Simulation summary

Within GGA-PBEsol, Ti3Ru (Immm) is found to have a transverse speed of sound in a polycrystal of 3.417 km/s and an elastic Debye temperature of 457.8 K.

CdHg$_{2}$Zn$_{3}$Te$_{6}$ (Pmm2) was studied in GGA-PBEsol, where its transverse speed of sound in a polycrystal equals 1.655 km/s and its elastic Debye temperature equals 175.8 K.

Mg3HfZr2Ir3Al3 (Imm2) was studied in PET-OMAD-S (machine-learned potential), where its transverse speed of sound in a polycrystal equals 2.296 km/s and its elastic Debye temperature equals 302.3 K.

Within GGA-PBEsol, NaKAuAs (Ama2) is found to have a transverse speed of sound in a polycrystal of 1.181 km/s and an elastic Debye temperature of 134.1 K.

Pd$_{2}$Si (I4/mmm) was studied in GGA-PBEsol, where its transverse speed of sound in a polycrystal equals 2.401 km/s and its elastic Debye temperature equals 335.9 K. When Pd2Si (P-62m) is measured, the Debye temperature is 337 K (calorimetric, low-temperature specific heat).

Within GGA-PBEsol, BaEu4Y (P4/mmm) is found to have a transverse speed of sound in a polycrystal of 1.240 km/s and an elastic Debye temperature of 121.3 K.

Sc$_{2}$CrN$_{3}$ (C2/m) was studied in r²SCAN, where its transverse speed of sound in a polycrystal equals 6.016 km/s and its elastic Debye temperature equals 900.2 K.

Within GGA-PBEsol, SrMg$_{2}$Zr$_{2}$O$_{7}$ (Imm2) is found to have a transverse speed of sound in a polycrystal of 3.893 km/s and an elastic Debye temperature of 556.4 K.

Ti$_{4}$IrPt$_{3}$Ge$_{4}$ (P$\bar{4}$3m) was studied in PET-OMAD-S (machine-learned potential), where its transverse speed of sound in a polycrystal equals 2.216 km/s and its elastic Debye temperature equals 287.2 K.

Within GGA-PBEsol, CoAuAgIn$_{2}$ (P3m1) is found to have a transverse speed of sound in a polycrystal of 1.716 km/s and an elastic Debye temperature of 217.2 K.

Ga2Se2S (Cm) was studied in GGA-PBEsol, where its transverse speed of sound in a polycrystal equals 1.849 km/s and its elastic Debye temperature equals 206.9 K.

Within EAM (force field), NiCuAg$_{3}$ (Cm) is found to have a transverse speed of sound in a polycrystal of 1.838 km/s and an elastic Debye temperature of 248.8 K.

Within GGA-PBEsol, MnVF$_{6}$ (R$\bar{3}$) is found to have a transverse speed of sound in a polycrystal of 2.687 km/s and an elastic Debye temperature of 372.6 K.

BaTi$_{2}$O$_{5}$ (Pmmn) was studied in GGA-PBEsol, where its transverse speed of sound in a polycrystal equals 2.977 km/s and its elastic Debye temperature equals 400.5 K.

Within GGA-PBEsol, Ga$_{3}$BP$_{4}$ (P$\bar{4}$m2) is found to have a transverse speed of sound in a polycrystal of 3.970 km/s and an elastic Debye temperature of 502.4 K.

Sc$_{4}$Rh$_{4}$Te$_{3}$S (P$\bar{4}$3m) was studied in PET-OMat-S (machine-learned potential), where its transverse speed of sound in a polycrystal equals 2.740 km/s and its elastic Debye temperature equals 335.3 K.

Within GGA-PBEsol, Cs$_{4}$Cd$_{2}$Se$_{3}$S (Cm) is found to have a transverse speed of sound in a polycrystal of 1.178 km/s and an elastic Debye temperature of 119.0 K.

Within r²SCAN, MgS (P6$_{3}$mc) (initial structure: P63mc) is found to have a transverse speed of sound in a polycrystal of 3.211 km/s and an elastic Debye temperature of 379.9 K.

KRb2Nb3O9 (P3m1) was studied in GGA-PBEsol, where its transverse speed of sound in a polycrystal equals 2.705 km/s and its elastic Debye temperature equals 382.9 K.

CuNbVO$_{6}$ (P1) was studied in GGA-PBEsol, where its transverse speed of sound in a polycrystal equals 2.302 km/s and its elastic Debye temperature equals 319.5 K.

Within r²SCAN, Cd$_{6}$Se$_{2}$TeS$_{3}$ (P1) is found to have a transverse speed of sound in a polycrystal of 1.746 km/s and an elastic Debye temperature of 192.8 K.

Sr3Ca3Ag4Zn2 (C2/m) was studied in PET-OMAD-S (machine-learned potential), where its transverse speed of sound in a polycrystal equals 1.934 km/s and its elastic Debye temperature equals 216.0 K.

Sr$_{2}$TaNbO$_{7}$ (Cm) was studied in GGA-PBEsol, where its transverse speed of sound in a polycrystal equals 2.260 km/s and its elastic Debye temperature equals 291.8 K.

Within GGA-PBEsol, Cs$_{2}$IrClBr$_{5}$ (I4mm) is found to have a transverse speed of sound in a polycrystal of 1.069 km/s and an elastic Debye temperature of 111.8 K.

Within PET-OMat-S (machine-learned potential), Au$_{3}$Sn$_{6}$Bi$_{2}$Sb (C2/m) is found to have a transverse speed of sound in a polycrystal of 1.532 km/s and an elastic Debye temperature of 170.0 K.

Within PET-OMAD-S (machine-learned potential), Zr$_{8}$ZnCdGa$_{2}$ (P422) is found to have a transverse speed of sound in a polycrystal of 2.252 km/s and an elastic Debye temperature of 276.5 K.

BaCdCu$_{2}$O$_{4}$ (Cmmm) was studied in HSE, where its transverse speed of sound in a polycrystal equals 2.298 km/s and its elastic Debye temperature equals 303.4 K.

Within GGA-PBEsol, K$_{3}$Rh$_{3}$TeSe$_{5}$ (Cm) is found to have a transverse speed of sound in a polycrystal of 2.244 km/s and an elastic Debye temperature of 261.2 K.

Sc$_{4}$SnO$_{8}$ (C2/m) was studied in GGA-PBEsol, where its transverse speed of sound in a polycrystal equals 3.247 km/s and its elastic Debye temperature equals 456.2 K.

CaLaPb$_{6}$ (Fm$\bar{3}$m) was studied in PET-OMAD-S (machine-learned potential), where its transverse speed of sound in a polycrystal equals 1.148 km/s and its elastic Debye temperature equals 124.7 K.

Within PET-OMat-S (machine-learned potential), Yb$_{2}$AgRu$_{3}$Si$_{4}$ (C222) is found to have a transverse speed of sound in a polycrystal of 2.759 km/s and an elastic Debye temperature of 358.7 K.

ScGa$_{5}$N$_{6}$ (Cm) was studied in PET-OMAD-S (machine-learned potential), where its transverse speed of sound in a polycrystal equals 3.768 km/s and its elastic Debye temperature equals 549.7 K.